DFT results

HISS run on monoclinic MgCdZnTe2Se in C2 finished: computed band gap = 2.47 eV
PBEsol run on cubic GaNbF6 in Fm-3m finished: volume = 22.4 Å³/atom